* Fe-Co-Cu compound Fe3Co3Cu4 (P3m1, #156): hybrid DFT (HSE06) volume 12.3 A^3/atom